Computed values

Within r²SCAN, a neutral La-site vacancy in ordered LaPd2Ge1.5Si0.5 [P-4m2] (supercell size: 30 atoms, reference: pure elements) is found to have a defect formation energy of 4.63 eV.

RuPt2Al4 [R-3m] was studied in r²SCAN, where its mean density of states in a window of roughly ±0.2 eV centred on EF equals 0.252 states/eV per atom.

Within GGA-PBEsol, the neutral Cu interstitial in GaPO2S2 [P1] (36-site supercell) is found to have a total spin magnetic moment of the cell of 1 μB and a largest local spin magnetic moment μ_spin of 0.116 μB.

Hg2CdS3 [Imm2] was studied in r2SCAN+SOC (remark: doubtful: it includes the strain energy of another functional's geometry), where its heat of formation equals -0.44 eV atom⁻¹.

Within HSE, ReLaK2N4 [I-4] is found to have a cell volume per atom of 20.5 Å^3/atom.

Within r2SCAN+rVV10, the (100) surface of Ba2Au [I4/mcm] (7.8 Å film) is found to have a surface energy σ of 0.34 J m-2.

A neutral C-site vacancy (next to 5 Hf and 1 Ta) in Ta2Hf5C7 [P-1] (28-site supercell) was studied in HSE, where its mean density of states in a window of roughly ±0.4 eV centred on EF equals 0.180 states/eV per atom.

Within GGA-PBEsol, CaPd2Sn [Pna21] is found to have a mean density of states in a window of roughly ±0.4 eV centred on EF of 0.467 states/eV per atom.

Al5Ga3P4As4 [Cm] was studied in MS-B86bl, where its directional harmonic mean hole mass ⟨1/mh*⟩⁻¹ equals 0.317 m_0.

Within WC, Au6Ni2PdAgSr2 [C2] (remark: doubtful: it includes the strain energy of another functional's geometry) is found to have a ΔH_mix relative to Sr2AgPdAu8 (P-6m2) and Sr2AgPdNi8 (P-6m2) of -5.042 meV atom⁻¹.

A neutral Ru antisite on the Ti site (site 2 of 4) in Ru2Ti3 [P4/mmm] (40-site supercell) was studied in HSE, where its mean density of states in a window of roughly ±0.4 eV centred on EF equals 0.371 states/eV per atom.

A (001)-oriented surface of Au2PdHf [Pmmn] (10.0-Å-thick slab) was studied in HSE, where its workfunction equals 4.48 eV.

Rb-site Sr in RbCN5O2 [P1] (1 out of 4) was studied in HSE, where its computed widest gap in the density of states around EF equals 2.610 eV, its computed E_LUMO − E_HOMO equals 0.663 eV, its total spin magnetic moment of the cell equals 1 μB and its largest local spin magnetic moment μ_spin equals 0.312 μB.

A neutral Mg-site vacancy (site 7 of 7) in SnGaMg14 [Amm2] (supercell size: 32 atoms, reference: pure elements) was studied in r²SCAN, where its defect formation energy equals 0.67 eV.

A neutral C-site vacancy (site 5 of 7) in TiNb3Hf3C7 [Cm] (supercell size: 42 atoms, reference: pure elements) was studied in r2SCAN+SOC (remark: doubtful: it includes the strain energy of another functional's geometry), where its defect formation energy equals 0.50 eV.

Within rVV10, Ac2SiBr2 [P-3m1] is found to have a computed lowest direct band-gap energy E_dir of 0.413 eV.

A (11-20)-oriented surface of AlInSc [P-6m2] (9.3-Å-thick slab) was studied in HSE (remark: doubtful), where its mean density of states in a window of roughly ±0.2 eV centred on EF equals 0.463 states/eV per atom.

Within HSE, a neutral Sr-site vacancy (6-fold site) in SnSr4O6 [R-3c] (44-site supercell) is found to have a computed widest gap in the density of states around EF of 4.233 eV, a computed E_LUMO − E_HOMO of 0.038 eV, a total spin magnetic moment of the cell of 2 μB and a largest local spin magnetic moment μ_spin of 0.201 μB.

Within r²SCAN, a neutral Mn antisite on the Ni site in NiCo2Fe4Mn [I4/mmm] (32-site supercell) is found to have an average outward displacement of the defect's nearest neighbors of 0.020 angstrom and a largest host-atom relaxation distance of 0.028 angstrom.

Within HSE, ZrS [I4_1md] is found to have a computed widest gap in the density of states around EF of 0.343 eV and a computed E_LUMO − E_HOMO of 0.343 eV. As measured, ZrS (NaCl type, Fm-3m) has a band gap of 0 eV (a metal, no gap).

C-site Cl (site 3 of 4) in Nb2Ta5C7 [R-3m] (14.3% Cl-doped) was studied in r²SCAN, where its mean dopant-site bond length (CN = 6) equals 2.778 angstrom and its ΔV/V (per-atom volumes) equals 9.138 %.

Within MACE-MPA-0 (machine-learned potential), In-site Cd in In3Ti5 [P6_3/mcm] (1 out of 12) is found to have a substitutional energy of 0.60 eV.

Within GGA-PBEsol, Pt8Co3Fe5 [Pm] is found to have a cell parameter a of 5.363 angstrom, a lattice parameter b of 3.696 angstrom and a cell length c of 11.04 angstrom.

Within rVV10, a neutral W antisite on the Se site (site 3 of 4) in ordered NbW0.5Mo0.5Se4 [P-6m2] (36-site supercell) is found to have a mean density of states in a window of roughly ±0.4 eV centred on EF of 0.364 states/eV per atom.

A (101)-oriented surface of MoW6 [I4/mmm] (9.4-Å-thick slab) was studied in HSE, where its mean density of states in a window of roughly ±0.2 eV centred on EF equals 0.577 states/eV per atom.

Within GGA-PBEsol, a (110)-oriented surface of BiSn2Ga [I-42d] (9.1-Å-thick slab) is found to have a surface energy σ of 0.54 J m-2.

Within r2SCANh, Pb substituting for Na in NaBeAs [P63/mmc] (1 in 8) is found to have a computed widest gap in the density of states around EF of 1.049 eV, a computed E_LUMO − E_HOMO of 0.000 eV, a total spin magnetic moment of the cell of 1 μB and a largest local spin magnetic moment μ_spin of 0.167 μB.

F substituting for O (site 2 of 3) in BaV2O6 [C2/m] (1 in 36) was studied in r²SCAN, where its computed widest gap in the density of states around EF equals 2.844 eV and its computed E_LUMO − E_HOMO equals 0.099 eV.

Within r2SCAN+rVV10, a neutral N-site vacancy (site 2 of 3) in AlB3N3As [Pm] (supercell size: 32 atoms, reference: pure elements) is found to have a defect formation energy of 3.73 eV.

A (0001)-oriented surface of Zn4AgAu2 [R-3m] (20.7-Å-thick slab) was studied in GAM, where its surface energy σ equals 0.54 J m-2.

The (010) surface of CaMg2Rh [Pnma] (3.9 Å film) was studied in optPBE-vdW, where its mean density of states in a window of roughly ±0.2 eV centred on EF equals 0.479 states/eV per atom.

Mg4Ag3Ga [P4/mmm] was studied in AM05, where its computed VBM–CBM gap equals 0.00 eV.